{"compound": "tetragonal Mg5Au", "space_group": "P4/mmm", "method": "MS-B86bl", "electronic DOS in a window of about ±0.2 eV centered on the Fermi energy [states/eV per atom]": 0.369}